Simulation summary

silicon (amorphous, hydrogenated, 10 at.% H, cell formula H₁₂Si₁₀₈), reaction Si-Si + HCl → Si-Cl + H-Si of one molecule with one Si-Si bond, at a representative 2.29 Å bond whose attacked Si binds 1 H and 3 Si and whose leaving Si binds 4 Si at 103°, 113° and 123° to the bond
functional: r²SCAN+rVV10
remark: a learned potential made the glass; some cells of the glass have a lower form
ΔE_ZPE (free gas + empty glass → pre-reactive complex): 0.05 eV

ZnSnO₃ glass, reaction Sn-O + NH3 → Sn-NH2 + H-O of one molecule with one Sn-O bond, attack on Sn with 5 O ligands, at one bond of length 1.96 Å selected for a low TS, leaving O attached to 1 Sn and 2 Zn at 110° and 112° relative to the bond
functional: r²SCAN+rVV10
remark: a learned potential made the glass; other bonds change too; includes a lasting rearrangement of the glass
ΔE_ZPE (free gas + empty glass → pre-reactive complex): 0.17 eV

Zn₂SiO₄ glass, reaction Zn-O + H2 → Zn-H + H-O of one molecule with one Zn-O bond, one typical site: 1.87 Å bond, attacked Zn with 4 O neighbors, leaving O with 1 Si and 2 Zn neighbors, angles to the bond 111° and 127°
functional: r²SCAN+rVV10
remark: a learned potential made the glass
ΔE_ZPE (free gas + empty glass → pre-reactive complex): 0.12 eV

porous OSG (SiCOH) network of composition Si₂₇C₁₈O₄₅H₅₄ with three Si atoms for every two methyl groups, reaction Si-CH3 + H2S → Si-SH + CH4 of one molecule with one Si-CH3 bond, at one 1.84 Å bond picked as typical, with the attacked Si bonded to O at 1.62, O at 1.62, O at 1.64 and C at 1.84 Å, and the leaving C to H at 1.09, H at 1.09, H at 1.10 and Si at 1.84 Å at angles of 111°, 111° and 111° to the bond
functional: r²SCAN+rVV10
remark: the glass is a bond-switching model
ΔE_ZPE (free gas + empty glass → pre-reactive complex): 0.04 eV
ΔE_ZPE at the TS (vs. free gas + empty glass): 0.01 eV
zero-point energy correction to the energy of reaction (from the gas-phase molecule and the empty glass, with the by-product released as free gas): 0.07 eV